Computed values

Zn5Be2S7 [#160], (0001) plane strained biaxially by +2% by PBEsol+D4 -> directionally averaged hole effective mass (harmonic mean) 0.525 m₀, strain energy per atom 7.172 meV per atom, mean in-plane stress (negative in compression) 3.202 GPa